compound & space group & system & method & result \\
\hline
Cd$_{2}$PPt$_{3}$ & P4$_{1}$32 & - & r2SCAN & enthalpy of formation -0.41 eV/atom \\
molybdenum dioxide & I4/m & - & r2SCAN+U & net magnetic moment μ 0.67 μ_B/atom \\
boron monoselenide & P6$_{3}$/mmc & - & HSE06+D3 & computed direct band gap 3.58 eV; computed band gap including spin-orbit coupling 2.10 eV; D$_{calc}$ 4.83 g/cm³; energy relative to competing phases 26 meV/atom \\
ordered CoGe$_{0.5}$Si$_{0.5}$ (1 0 -1) & P2$_{1}$ & no spin & r2SCAN & surface energy γ 1.69 J m-2 \\
F$_{8}$InTa (0 1 0) & Cmmm & - & r2SCAN+rVV10 & semilocal ionization energy 10.35 eV; EA (semi-local DFT) 5.68 eV \\
PtSc$_{2}$ (0 0 1) & Pnma & - & r2SCAN & surface energy γ 1.36 J m-2 \\
Ba$_{2}$BiO$_{6}$P (1 3 0) & Cmc2$_{1}$ & - & r2SCAN & surface energy γ 0.38 J m-2 \\
Bi$_{3}$S$_{6}$Sb & Pm & - & r2SCAN+rVV10 & static permittivity ε$_{s}$ in the screened Coulomb potential of a point charge 69.9 \\
Ag$_{2}$Au$_{12}$Cu$_{19}$Pd$_{3}$ & C2/m & - & r2SCAN & volume per atom 14.1 Å³ per atom \\
RbY3In2Se6 & P-1 & - & r2SCAN+rVV10 & energy relative to competing phases 20 meV/atom \\
Zn2Be3Ge2Si3N10 & Pmc21 & - & HSE06 & enthalpy of formation -0.84 eV/atom \\
Fe2C7O7S2 & Pnma & - & HSE06 & computed bandgap 3.60 eV \\